PBEsol (partly with r²SCAN force constants) + T-matrix and Boltzmann transport run on 4H-SiC, vanadium dopant on a carbon site, neutral defect with 3 unpaired electrons at the C k site of the 4H polytype, off-site V after relaxation (similar to a vacancy–interstitial pair), isotropic average (remark: the same calculation in r2SCAN missed its lab check; leaves out scattering by the defect's spin or reorientation; rough, as it's largely extrapolated to long waves; from a small supercell, whose images affect the defect strongly) finished: 300 K lattice thermal conductivity at a defect density of 1E21 cm-3 = 62.5 W m⁻¹ K⁻¹
r²SCAN + T-matrix and Boltzmann transport run on wurtzite AlN in No. 186, chlorine dopant on a nitrogen site (Cl_N), isotropic average, 1×10²⁰ cm⁻³ neutral defects, Cl displaced from the lattice site after relaxation (remark: this method missed its lab check; the change in the bonds probably reaches beyond the atoms calculated) finished: lattice contribution to thermal conductivity at 300 K including boundary scattering with L_b = 20 nm = 24.6 W m⁻¹ K⁻¹, lattice contribution to thermal conductivity at 300 K including boundary scattering with L_b = 100 nm = 44.3 W m⁻¹ K⁻¹, lattice contribution to thermal conductivity at 300 K including boundary scattering with L_b = 1000 nm = 62.6 W m⁻¹ K⁻¹
r²SCAN + T-matrix and Boltzmann transport run on α-Ga2O3 in R-3c, Hf on Ga's site, charge +1, no free-carrier scattering, averaged over directions (remark: this method missed its lab check on dopants that give free carriers; the defect's scattering is probably a little low) finished: lattice heat conductivity for 1 × 10¹⁷ defects per cubic centimetre at 300 K = 16.3 W m⁻¹ K⁻¹, lattice thermal conductivity at 300 K for a defect concentration of 1 × 10¹⁸ cm⁻³ = 16.3 W m⁻¹ K⁻¹, k_L (300 K, defect conc. 1e19 cm⁻³) = 15.9 W m⁻¹ K⁻¹, lattice contribution to the thermal conductivity at 300 K with 1 × 10²⁰ defects per cm³ = 13.8 W m⁻¹ K⁻¹, 300 K lattice thermal conductivity at a defect density of 1E21 cm-3 = 8.56 W m⁻¹ K⁻¹
PBEsol (partly with r²SCAN force constants) + T-matrix and Boltzmann transport run on zinc-blende AlAs in F-43m, P on Al's site, neutral (remark: the same calculation in r2SCAN missed its lab check; from a small supercell, whose images affect the defect strongly; the force constants are rough) finished: lattice heat conductivity for 1 × 10¹⁷ defects per cubic centimetre at 300 K = 70.0 W m⁻¹ K⁻¹, lattice thermal conductivity at 300 K for a defect concentration of 1 × 10¹⁸ cm⁻³ = 66.1 W m⁻¹ K⁻¹, k_L (300 K, defect conc. 1e19 cm⁻³) = 50.0 W m⁻¹ K⁻¹, lattice contribution to the thermal conductivity at 300 K with 1 × 10²⁰ defects per cm³ = 23.6 W m⁻¹ K⁻¹, 300 K lattice thermal conductivity at a defect density of 1E21 cm-3 = 7.07 W m⁻¹ K⁻¹
HSE06 (partly with r²SCAN force constants) + T-matrix and Boltzmann transport run on zinc-blende GeSi in F-43m, vacancy on Ge's site, ordered model, charge +2, no free-carrier scattering (remark: the same calculation in r2SCAN missed its lab check on dopants that give free carriers; from a small supercell, whose images affect the defect strongly; the real, disordered material conducts heat much less well; a lower structure may have been missed; this charge state may not be the stable one; rough, as an atom is too loosely held to be harmonic) finished: lattice heat conductivity for 1 × 10¹⁷ defects per cubic centimetre at 300 K = 129 W m⁻¹ K⁻¹, lattice thermal conductivity at 300 K for a defect concentration of 1 × 10¹⁸ cm⁻³ = 108 W m⁻¹ K⁻¹, k_L (300 K, defect conc. 1e19 cm⁻³) = 63.2 W m⁻¹ K⁻¹, lattice contribution to the thermal conductivity at 300 K with 1 × 10²⁰ defects per cm³ = 22.5 W m⁻¹ K⁻¹
r²SCAN + T-matrix and Boltzmann transport run on monoclinic ZrO2 in P21/c, vacancy on O's site, fourfold O site, charge +2, no free-carrier scattering, 1e20 defects/cm³, axes a < b < c (remark: this method missed its lab check on dopants that give free carriers; the defect's scattering is probably a little low; the host's anharmonic force constants fit less well than usual; a lower structure may have been missed; this charge state may not be the stable one) finished: κ_ph (∥ a, 300 K) = 8.92 W m⁻¹ K⁻¹, lattice thermal conductivity along the b axis at 300 K = 10.1 W m⁻¹ K⁻¹, lattice thermal conductivity perpendicular to the ab plane at 300 K = 7.90 W m⁻¹ K⁻¹
r²SCAN + T-matrix and Boltzmann transport run on rock-salt MgO, arsenic dopant on an oxygen site (As_O), q = -1, without phonon-carrier scattering (remark: this method missed its lab check on dopants that give free carriers; the defect's scattering is probably a little low) finished: lattice heat conductivity for 1 × 10¹⁷ defects per cubic centimetre at 300 K = 53.7 W m⁻¹ K⁻¹, lattice thermal conductivity at 300 K for a defect concentration of 1 × 10¹⁸ cm⁻³ = 53.3 W m⁻¹ K⁻¹, k_L (300 K, defect conc. 1e19 cm⁻³) = 49.9 W m⁻¹ K⁻¹, lattice contribution to the thermal conductivity at 300 K with 1 × 10²⁰ defects per cm³ = 35.5 W m⁻¹ K⁻¹, 300 K lattice thermal conductivity at a defect density of 1E21 cm-3 = 16.3 W m⁻¹ K⁻¹
r²SCAN + T-matrix and Boltzmann transport run on α-Al2O3, phosphorus dopant on an aluminum site (P_Al), q = -2, P relaxed off-site, no electron–phonon scattering, defect density 1e20 cm⁻³, isotropic average (remark: this method missed its lab check on dopants that give free carriers; the defect's scattering is probably a little low) finished: lattice contribution to thermal conductivity at 300 K including boundary scattering with L_b = 20 nm = 9.88 W m⁻¹ K⁻¹, lattice contribution to thermal conductivity at 300 K including boundary scattering with L_b = 100 nm = 15.1 W m⁻¹ K⁻¹, lattice contribution to thermal conductivity at 300 K including boundary scattering with L_b = 1000 nm = 22.0 W m⁻¹ K⁻¹